Simulation summary

Q: What does LDA give for TaNb2 (Cmcm, #63)?
A: The density of states within about 0.2 eV of the Fermi level is 1.511 states/eV per atom.